interstitial carbon at the (103)/[010] symmetric tilt boundary in WSi2 (C11b structure), 1.00 nm² per solute atom by DFT (r2SCAN) (remark: not checked against measurements) → segregation energy from an interstitial site in bulk WSi2 (negative if bound) (most stable site) -2.84 eV